First-principles data

hybrid DFT (HSE06) predicts that P on Si's site next to Y on Hf's site in HfSiO4 (I41/amd) (charge -1, spin 1/2, about C1 symmetry, nucleus: O with 1 P at 1.58 Å, 1 Hf at 2.24 Å and 1 Y at 2.32 Å, 1.58 Å from the atom with the most spin) (remark: this charge is never the stable one) has an oxygen-17 hyperfine interaction tensor eigenvalue closest to zero of -4.81 MHz, a ¹⁷O principal hyperfine coupling constant (middle by magnitude) of -5.08 MHz, a principal component of A(¹⁷O) with the largest absolute value of -14.8 MHz and a core contribution to the ¹⁷O Fermi contact term of 1.98 MHz.